DFT results

Formula & Case & Functional & Remark & Mixing enthalpy ΔH$_{mix}$ with respect to LaOBiS$_{2}$ and LaOBiSe$_{2}$ in the same 2D structure [meV per atom] \\
\hline
La$_{2}$O$_{2}$Bi$_{2}$Se$_{3}$S & atomically thin sheet & MACE-MPA-0 (machine-learned potential) & doubtful: the cell and its end members may not have kept one structure & -12.80 \\